DFT results

Q: What does r²SCAN give for monoclinic LaIr3B (space group Cm, no. 8)?
A: The formation energy is -0.69 eV/atom.